## otherwise H-passivated Si(001)-(2×1) surface, band of the rock of SiH3 bonded to Ge (2 modes per cell) at the reacting site after the step Si2H6(g) → SiH3* + SiH3* (at the two atoms of one dimer (bare Si and bare Ge)), 2.4 nm² cell
r2SCAN+rVV10 results
remark: not checked against measurements; this method's intensities are noisy on Si and Ge, and weak ones by twofold or more; the product may have lower forms
IR intensity per cell with the field normal to the surface: 0.1 km/mol